Formula	System	Method	Remark	Energy of the ZrS2 valence-band top with respect to the polar layer's valence-band top [eV]	Valence band maximum of ZrS2 relative to the vacuum level below the polar layer [eV]	ΔEC (ZrS2 − polar layer) [eV]	Conduction band minimum of ZrS2 relative to the vacuum level below the polar layer [eV]
single-layer ZrS2 stacked on polar single-layer Al2Se3 with the α-In2Se3 structure	1×1 on 1×1 cells, the polar layer strained to fit, the polar layer's dipole towards ZrS2, which lies on its fourfold side	r2SCAN+rVV10	not checked against measurements; rough, as the gap is nearly or fully closed	-1.521	-8.188	-1.920	-6.666